DFT results

BInPSb (space group P3m1)
functional: r²SCAN
bulk modulus B: 77 GPa

AsCa$_2$Cs$_2$Sb (space group P4mm)
functional: r²SCAN
bulk modulus B: 20 GPa

CoFeNi$_3$Pt$_3$ (space group C2/m)
functional: MACE-MPA-0 (machine-learned potential)
bulk modulus B: 222 GPa

BMg$_2$N$_3$Zn (space group P6$_3$/mmc)
functional: MACE-MPA-0 (machine-learned potential)
bulk modulus B: 99 GPa

Sc5HfZn6 (space group Cmmm)
functional: PBEsol
bulk modulus B: 90 GPa

Cs2SeTeS (space group Cc)
functional: MACE-MPA-0 (machine-learned potential)
bulk modulus B: 11 GPa

Cu$_3$PdSr$_4$ (space group Pm)
functional: PET-MAD-S 1.6 (machine-learned potential)
bulk modulus B: 29 GPa

O$_6$Ta$_2$W (space group P4$_2$/mnm)
functional: PBEsol
bulk modulus B: 275 GPa

LaScRhSi2 (space group I-4m2)
functional: PBEsol
bulk modulus B: 116 GPa

GaSb$_2$Y$_6$ (space group P$\bar{6}$2m)
functional: PBEsol
bulk modulus B: 64 GPa

CdK$_3$P$_2$Rb (space group R3m)
functional: PET-OMat-S (machine-learned potential)
bulk modulus B: 15 GPa

ClK$_2$ORb (space group P4/mbm)
functional: MACE-MPA-0+D3(BJ) (machine-learned potential)
bulk modulus B: 25 GPa

O$_{16}$Ti$_3$W$_5$ (space group P1)
functional: SevenNet-0 (machine-learned potential)
remark: doubtful: it relaxed to a cell whose proportions differ from the given one's by over 8%
bulk modulus B: 160 GPa

Al$_3$B$_2$Ga$_3$P$_8$ (space group R3m)
functional: PBEsol
bulk modulus B: 96 GPa

Sb2SSe2 (space group R3m)
functional: PET-OMat-S+D3(BJ) (machine-learned potential)
bulk modulus B: 38 GPa

Al$_4$AsCdP$_2$SbSe (space group Pm)
functional: PET-OMAD-S (machine-learned potential)
bulk modulus B: 65 GPa

Cu$_2$Fe$_4$Pt$_3$ (space group C2/m)
functional: EAM (force field)
bulk modulus B: 174 GPa

potassium dichloroiodate (space group P6$_3$/mmc)
functional: SevenNet-0 (machine-learned potential)
remark: doubtful: it relaxed to a cell whose proportions differ from the given one's by over 8%
bulk modulus B: 10 GPa

AgAlSe$_4$Zn$_2$ (space group I$\bar{4}$2m)
functional: SevenNet-l3i5 (machine-learned potential)
bulk modulus B: 54 GPa

Ni$_6$SnSr$_2$ (space group C2/m)
functional: r²SCAN
bulk modulus B: 83 GPa

Al$_5$AsP$_3$Sb (space group Cm)
functional: PBEsol
bulk modulus B: 75 GPa

LaPdZn2Si (space group Imm2)
functional: PBEsol
bulk modulus B: 103 GPa

Co$_2$Ni$_{12}$TiZr (space group I4/mmm)
functional: PBEsol
bulk modulus B: 212 GPa

Pd2AuTe6 (space group P-31m)
functional: PBEsol
bulk modulus B: 75 GPa

Pd$_2$Sn$_3$Y$_3$ (space group P$\bar{6}$2m)
functional: PBEsol
bulk modulus B: 82 GPa

AuC$_2$Na (space group P4/mmm)
functional: r²SCAN
bulk modulus B: 53 GPa

CN$_3$Nb$_2$V$_2$ (space group P3m1)
functional: PBEsol
bulk modulus B: 329 GPa

AgAuCu$_5$In$_2$ (space group Cm)
functional: PBEsol
bulk modulus B: 132 GPa

C$_4$Cu$_4$N$_4$S$_2$SeTe (space group Cm)
functional: MACE-MPA-0 (machine-learned potential)
bulk modulus B: 36 GPa

Al$_5$As$_6$GaIn$_2$Sb$_2$ (space group Fmm2)
functional: PET-OMat-S (machine-learned potential)
bulk modulus B: 56 GPa

Lu$_2$MoO$_6$ (space group I$\bar{4}$2m)
functional: PBEsol
bulk modulus B: 141 GPa

AlAs$_4$GaSc$_2$ (space group Amm2)
functional: SevenNet-l3i5 (machine-learned potential)
bulk modulus B: 52 GPa